Crystal, Symmetry, Method, Maximum magnetic moment on an individual atom [μB], Saturation magnetization [T], min(E_non-FM) − EFM [meV per magnetic atom]
BiFe2CrO6, No. 146, r²SCAN+U, 3.90, 0.31, -162